| Crystal | Space group | Case | Functional | Remark | Result |
|---|---|---|---|---|---|
| ordered TiSi0.5Ge0.5 | P-6m2, No. 187 | - | PET-OMat-S (machine-learned potential) | - | bulk modulus 99 GPa |
| ordered PtSe0.25S1.75 | P3m1, No. 156 | 2D slab, 2 layers thick | revTPSS | doubtful | E_vac − E_CBM 4.86 eV |
| ordered AgCl0.5Br0.5(11-20) surface | R-3m, No. 166 | 3.9 Å thick | DFT (PBEsol) | - | mean NN distance 2.513 Å; film thickness measured between the outermost atomic centers 3.263 Å; minimum distance between any two atoms 2.471 Å |
| Al6Zn | R-3m, No. 166 | Ga dopant on an Al site (Ga_Al) (site 1 of 3), 1 in every 24 substituted | DFT (PBE) | - | N(E) within ~0.4 eV of EF 0.362 states/eV per atom |
| ordered W0.75Mo0.25S1.5Se0.5 | Cm, No. 8 | 2D slab, 1L nanosheet | HSE06 hybrid DFT | doubtful | ionisation energy 6.11 eV |
| β-Ge3N4 | P63/m, No. 176 | - | DFT-LDA | - | cell volume per atom 12.1 A^3/atom |
| ZnNi2Co2La | Ama2, No. 40 | - | DFT (PBEsol) | - | N(E) within ~0.4 eV of EF 1.036 states/eV per atom; degree of spin polarisation around EF -52.74 %; maximum local spin moment 1.226 μB; energy relative to the composition-weighted average of LaNi4Zn and LaCo4Zn in their P-6m2 forms 27.88 meV/atom |
| CoIrSi2 | P21, No. 4 | - | DFT-LDA | doubtful: it includes the strain energy of another functional's geometry | E_f -0.63 eV/atom |